Computed values

Sn2Si7C (P1) by SevenNet-l3i5 (machine-learned potential) (remark: doubtful: it relaxed to a cell whose proportions differ from the given one's by over 8%) -> bulk modulus B 72 GPa
Al3AsSb2 (P3m1) by DFT-PBE (remark: without LO-TO splitting) -> top zone-centre optical mode 344 1/cm
Pb2PH (P3m1) by vdW-DF-cx (remark: without LO-TO splitting) -> top zone-centre optical mode 466 1/cm
Hf2CN (Pmmn), -0.8% biaxial strain in the (100) plane by DFT-PBE -> volume per atom 12.1 Å³ per atom
HfGeO4 (Pnc2) by DFT (LDA) -> computed bandgap energy 2.90 eV
CoNiAl3 (R3m), -1% biaxial strain in the (0001) plane by DFT-PBEsol -> lattice parameter along the a axis 2.700 Å, c lattice constant 31.25 Å, volumetric mass density 5.014 g/cc, mean nearest-neighbour distance 2.489 Å, shortest bond length from Co to its first coordination sphere 2.436 Å, longest Co bond length in the first coordination shell 2.700 Å
AsPTe3 (C2/m) by DFT (LDA) -> computed bandgap energy 0.15 eV
Mg2MnMoO6 (P21/c) by PBE+U -> volume per atom 10.9 Å³ per atom
Co2NiAl (I4/mmm) by DFT-PBE -> formation enthalpy -0.22 eV per atom
Ge2SSe, freestanding sheet, +2% uniaxial strain in its plane, at right angles to a shortest lattice vector by DFT-PBE -> electron affinity χ 3.60 eV
TiMo2 (Fmmm), +1.5% biaxial strain in the (010) plane by MACE-MPA-0 (machine-learned potential) -> E_strain 6.680 meV per atom, average in-plane stress (σ_xx + σ_yy)/2 (tensile > 0) 4.328 GPa
Ba (P6/mmm) by DFT (LDA) -> near-Fermi-level density of states (DOS, window half-width ≈ 0.4 eV) 1.273 states/eV per atom, energy relative to the body-centred cubic (bcc) structure 305.6 meV per atom
Ag2AlBZrO6 (R3m) by DFT-PBEsol -> computed bandgap energy 0.83 eV
Nb2O5 (P21/m) by HSE06@PBE -> computed bandgap energy 4.58 eV [measured: Nb2O5 (phase not stated): band gap = 3.48 eV]
Ga2TeSe, sheet by DFT-PBEsol (remark: doubtful) -> ionization potential (IP) 5.24 eV
Cs3PdF5 (P4/mbm) by DFT-r2SCAN -> formation enthalpy -2.51 eV per atom